- PrPd2O4 [I41/a]: r2SCAN meta-GGA ratio of the second-greatest to the greatest of the three principal plasma energies 1, share of sunlight that a flat surface absorbs 72 %, transmittance of daylight through a film 10 nm thick 79 %, plasmonic quality −ε1/ε2 at 633 nm 0.00, reflectance at 633 nm 16 %, contrast of the reflectance between polarisations at 633 nm 11 points
- TiNiP2 [P63/mmc]: r2SCAN meta-GGA ratio of the second-greatest to the greatest of the three principal plasma energies 0.84, share of sunlight that a flat surface absorbs 45 %, transmittance of daylight through a film 200 nm thick 0.00 %, plasmonic quality −ε1/ε2 at 555 nm 0.00, reflectance at 555 nm 44 %, contrast of the reflectance between polarisations at 555 nm 8 points